[HSE06] N_C near the interface of SiO₂ with the polar (0001) and (000-1) faces of 4H-SiC, within the 4H-SiC layer, 3.9 Å from its Si-polar (0001) face adjoining SiO₂ at interface 1, site bonded to 4 Si (remark: one site in one model; one charge is only metastable; a charge may be bound only by the small cell; this method missed its lab check): ε(+1/0) − E_VBM, 4H-SiC = 3.29 eV, thermodynamic charge-transition level ε(+1/0) below the conduction-band minimum of 4H-SiC = -0.15 eV, (+1/0) charge transition level above the a-SiO₂ VBM = 5.41 eV, CTL (+1/0) depth below the a-SiO₂ CBM = 2.06 eV